First-principles data

With harmonic transition-state theory on rev-vdW-DF2, we obtain for the surface reaction N2H4(ads) → 2 NH2(ads) on Ru(10-15) with C2H5 preadsorbed at a coverage of 5.9 nm⁻² (1.35 nm² cell) (remark: this method missed its lab check on clean surfaces' barriers; the layer has a lower arrangement that the search missed; the layer rearranges into a higher form than its reference, and a lower one may exist; the search may have missed a lower arrangement of the layer; any barrier to entering the layer is left out) a log10(sr) at 300 °C, with sr the reactive sticking coefficient without blocking by the layer of -1.4.
With harmonic transition-state theory on optB88-vdW//rev-vdW-DF2, we obtain for H transfer from adsorbed (CH3)2NNH2 to the surface, leaving adsorbed CH3N(CH2)NH2, on Ir(111) already bearing 1.9 MeCp ligands per square nanometer (1.61 nm² cell) (remark: the same calculation in rev-vdW-DF2 missed its lab check on clean surfaces' barriers; any barrier to entering the layer is left out; may be too fast, as any rise to the separated fragments isn't counted) a log10(sr) at 300 °C, with sr the reactive sticking coefficient without blocking by the layer of -0.4.
With harmonic transition-state theory on r2SCAN+rVV10//rev-vdW-DF2, we obtain for the reaction CH3OH* → CH2OH* + H* on Mo(321) precovered with 6.3 Br per nm² (1.11 nm² cell) (remark: the same calculation in rev-vdW-DF2 missed its lab check on clean surfaces' barriers; the layer rearranges into a higher form than its reference, and a lower one may exist; any barrier to entering the layer is left out) a log10(sr) at 300 °C, with sr the reactive sticking coefficient without blocking by the layer of -5.3.